Relaxed structures from a DFT study of C on Si's site next to vanadium (V, which isn't a vacancy) on Si's site in SiC (P63mc); 4H polytype, on the Si site with 4 C at 1.88 to 1.89 Å and the Si site with 4 C at 1.89 to 1.90 Å

They can include metastable forms, forms that only their symmetry keeps from distorting, and reference structures, such as a clean host or a free molecule. Many lattices were held, and may come from another functional. Learned potentials proposed many of the starting structures, and made any amorphous part.

A supercell with the defect (81 C, 78 Si and 1 V atoms, charge +1), relaxed in r2SCAN:
160
Lattice="-6.1558 10.6622 0 7.6948 -2.6655 -10.0772 -12.3116 -5.3311 0" pbc="T T T"
Si 1.575 -2.694 -10.075
Si -1.547 2.71 -10.075
C -3.054 5.346 -8.443
C -6.155 -5.334 -8.192
C -3.075 -5.332 -8.188
C -7.692 -2.662 -8.192
C -4.615 -2.666 -8.189
C -1.54 -2.663 -8.189
C 1.537 -2.658 -8.19
C 4.615 -2.665 -8.193
C -9.239 0 -8.19
C -6.156 0.004 -8.19
C -3.078 -0.002 -8.19
C 0 0.001 -8.19
C 3.082 0.005 -8.189
C -4.617 2.641 -8.19
C -10.777 2.665 -8.189
C -7.7 2.663 -8.185
C -1.535 2.66 -8.191
C 1.542 2.665 -8.19
C -6.175 5.345 -8.189
C -0.002 5.331 -8.193
Si -4.62 -6.221 -7.556
Si -6.157 -3.555 -7.561
Si -3.078 -3.554 -7.555
Si -7.699 -0.889 -7.558
Si -4.619 -0.889 -7.556
Si -1.536 -0.886 -7.553
Si 1.542 -0.879 -7.559
Si 4.617 -0.885 -7.557
Si -9.245 1.773 -7.555
Si 0.008 1.776 -7.558
Si 3.083 1.781 -7.555
Si -1.54 4.438 -7.603
Si 1.537 4.439 -7.558
V -4.588 4.458 -7.588
Si -3.082 7.111 -7.602
Si -0.003 7.108 -7.56
Si 0 -3.526 -7.545
Si -6.181 1.767 -7.542
Si -3.056 1.764 -7.545
Si -7.716 4.427 -7.542
C -7.693 -6.218 -5.661
C -9.23 -3.551 -5.659
C -6.157 -3.554 -5.667
C -3.079 -3.554 -5.663
C -10.775 -0.889 -5.665
C -7.696 -0.889 -5.661
C -4.619 -0.888 -5.664
C -1.54 -0.888 -5.659
C 1.54 -0.887 -5.665
C -12.312 1.778 -5.668
C -9.237 1.777 -5.661
C -6.161 1.772 -5.653
C -3.077 1.769 -5.658
C 0.001 1.779 -5.664
C -10.774 4.444 -5.66
C -7.703 4.442 -5.653
C -4.611 4.446 -5.661
C -1.553 4.448 -5.696
C -6.164 7.115 -5.657
C -3.081 7.096 -5.694
Si -4.619 -2.666 -5.052
Si 0 5.333 -5.05
Si -9.232 -5.328 -5.038
Si -6.153 -5.326 -5.033
Si -10.769 -2.664 -5.037
Si -7.688 -2.664 -5.032
Si -1.551 -2.66 -5.027
Si -9.235 -0.001 -5.038
Si -6.158 -0.012 -5.027
Si -3.08 -0.012 -5.028
Si 0.001 0.002 -5.037
Si -4.617 2.64 -5.039
Si -10.774 2.666 -5.038
Si -7.702 2.662 -5.027
Si -1.537 2.666 -5.044
Si -9.245 5.337 -5.027
Si -6.179 5.344 -5.039
Si -3.055 5.346 -5.038
Si -4.617 8 -5.045
Si -1.536 7.998 -5.049
C -4.615 -2.665 -3.177
C -12.314 -0.003 -3.158
C 0 0 -3.151
C -13.852 2.669 -3.155
C -4.616 2.667 -3.155
C -1.537 2.664 -3.155
C -6.155 5.331 -3.155
C -3.076 5.333 -3.155
C -4.619 7.997 -3.155
C -9.233 -5.33 -3.15
C -10.765 -2.665 -3.147
C -7.679 -2.663 -3.135
C -9.232 -0.002 -3.149
C -6.152 -0.011 -3.133
C -3.082 -0.012 -3.135
C -10.774 2.666 -3.15
C -7.698 2.664 -3.142
C -12.302 5.343 -3.136
C -9.242 5.339 -3.133
C -7.708 7.999 -3.134
Si -10.772 -4.443 -2.519
Si -7.695 -4.443 -2.52
Si -12.306 -1.78 -2.521
Si -9.221 -1.778 -2.52
Si -6.118 -1.795 -2.498
Si -3.111 -1.796 -2.496
Si -13.844 0.893 -2.522
Si -10.772 0.887 -2.523
Si -7.692 0.881 -2.516
Si -4.616 0.887 -2.514
Si -1.541 0.88 -2.521
Si -15.392 3.556 -2.521
Si -12.307 3.564 -2.524
Si -9.239 3.558 -2.516
Si -6.157 3.553 -2.52
Si -3.073 3.554 -2.522
Si -7.697 6.22 -2.514
Si -4.616 6.222 -2.522
Si -10.77 6.26 -2.498
Si -6.164 8.886 -2.52
C -10.775 -4.447 -0.623
C -5.976 -1.871 -0.567
C -12.301 -1.786 -0.624
C -9.189 -1.779 -0.619
C -13.839 0.902 -0.626
C -10.766 0.889 -0.625
C -7.676 0.867 -0.622
C -4.615 0.897 -0.622
C -1.559 0.857 -0.626
C -15.4 3.555 -0.625
C -12.294 3.593 -0.622
C -9.244 3.578 -0.622
C -6.152 3.555 -0.626
C -3.07 3.558 -0.628
C -13.855 6.217 -0.622
C -7.688 6.216 -0.622
C -4.616 6.22 -0.629
C -10.765 6.421 -0.568
C -9.401 8.789 -0.57
C -6.193 8.882 -0.625
Si -10.754 -2.671 -0.001
Si -7.631 -2.679 -0.018
Si -15.383 0.007 -0.004
Si -12.307 -0.002 -0.001
Si -9.223 0 -0.001
Si -3.114 -0.035 0.001
Si -0.01 -0.006 -0.001
Si -1.54 2.65 -0.004
Si -13.848 2.684 -0.002
Si -10.77 2.672 -0.002
Si -7.69 2.667 -0.002
Si -4.612 2.671 0
Si -15.396 5.329 0
Si -6.152 5.33 0
Si -12.293 5.392 -0.02
C -10.762 8.002 -0.028
Si -7.745 7.983 0.001
Si -4.636 7.994 -0.002
